DFT results

orthorhombic In4Pt3 (space group Cmmm) / r²SCAN / intrinsic resistivity at 300 K: 14.7 micro-ohm cm
Y2InGe (space group Amm2) / PBEsol / intrinsic resistivity at 300 K: 36.0 micro-ohm cm
Y2PdCuAl4 (space group Amm2) / r²SCAN / intrinsic resistivity at 300 K: 24.0 micro-ohm cm
rhombohedral Ge2Mg (space group R-3m) / PBEsol / intrinsic resistivity at 300 K: 36.7 micro-ohm cm
orthorhombic ordered Zr0.5Ti0.5Si (space group Amm2) / r²SCAN / intrinsic resistivity at 300 K: 16.1 micro-ohm cm
HfZrCSb (space group P-6m2) / PBEsol / intrinsic resistivity at 300 K: 21.6 micro-ohm cm
tetragonal Nb2Si2Ti (space group P4/mbm) / r²SCAN / intrinsic resistivity at 300 K: 27.9 micro-ohm cm
Y2ScInO (space group P4/mmm) / r²SCAN / intrinsic resistivity at 300 K: 60.0 micro-ohm cm